{"compound": "CaCu2Si", "space_group": "P63/mmc", "system": "Pt substituting for Cu, 1 in 16", "method": "r2SCAN+D3(BJ)", "density of states within about 0.4 eV of the Fermi level [states/eV per atom]": 0.327}
{"compound": "A15 Ta3Au", "space_group": "Pm-3n", "system": "Pt substituting for Ta, 1 in 24", "method": "r2SCAN", "lattice constant a [Å]": 5.200, "mean distance from the doped site to its 14 nearest neighbours [Å]": 3.015, "change in volume per atom [%]": -0.610}